Simulation summary

WC predicts that the (110) surface of CaLaS2 [P4/mmm] (17.2 Å film) has a vacuum work function of 2.18 eV.
HSE06+D3(BJ) gives a sheet of Ta7Se12 [C2/m] (2 layers) a vacuum work function of 5.61 eV.